Crystal & Space group & System & Theory & Remark & Result \\
\hline
β-N4Si3 & P6_3/m, No. 176 & substitutional vanadium on the Si site, M_tot = 2 μ_B at q = -1, M_tot = 3 μ_B at q = -2 & r2SCAN & - & ΔQ (-1/-2) 1.06 amu^½ Å; largest atom displacement on changing charge state, -1/-2 0.11 Å \\
quartz (O2Si) & P3_221, No. 154 & substitutional Te on the O site (TeO), M_tot = 1 μ_B at q = +3, M_tot = 2 μ_B at q = +2 & HSE06 & it has rearranged away from the named sites; an unsure charge correction & ΔQ (+3/+2) 7.97 amu^½ Å; largest atom displacement on changing charge state, +3/+2 0.57 Å \\
monoclinic HfO2 & P21/c & Ni on Hf's site, net spin 2 μB at charge +2 and 1 μB at charge +1 & r2SCAN & the same atoms are lower as another defect; one charge would lose its carrier to a band & ΔQ (+2/+1) 2.31 amu^½ Å; largest atom displacement on changing charge state, +2/+1 0.13 Å \\
sapphire (Al2O3) & - & interstitial Ir atom (Ir_i), M_tot = 1 μ_B at q = +2, M_tot = 0 μ_B at q = +1 & r2SCAN & - & ΔQ (+2/+1) 4.57 amu^½ Å; largest atom displacement on changing charge state, +2/+1 0.29 Å \\
diamond cubic Si & Fd-3m & S on Si's site, net spin 0 μB at charge +2 and 1 μB at charge +1 & HSE06 & - & ΔQ (+2/+1) 0.42 amu^½ Å; largest atom displacement on changing charge state, +2/+1 0.02 Å \\
GaN & - & substitutional Si on the N site (SiN), M_tot = 1 μ_B at q = 0, M_tot = 0 μ_B at q = -1 & r2SCAN & - & ΔQ (0/-1) 1.54 amu^½ Å; largest atom displacement on changing charge state, 0/-1 0.08 Å \\
4H-CSi & - & C vacancy adjacent to the C vacancy (VC–VC), both on k sites of C, spin moment 0 μB in charge state 0 and 1 μB in charge state -1 & DD-r2SCAN & - & ΔQ (0/-1) 1.61 amu^½ Å; largest atom displacement on changing charge state, 0/-1 0.18 Å \\
GaInO4Zn & P2/m, No. 10 & O vacancy adjacent to Ga on the Zn site (VO–GaZn), cation-ordered structure, O site coordinated by 3 In + 1 Zn, average distance 2.12 Å, total magnetic moment 1 μB for q = +2 and 0 μB for q = +1, metastable configuration for q = +1 & HSE06 & one charge is never the lowest (negative U); the pair isn't bound at some charges & ΔQ (+2/+1) 7.65 amu^½ Å; largest atom displacement on changing charge state, +2/+1 0.84 Å \\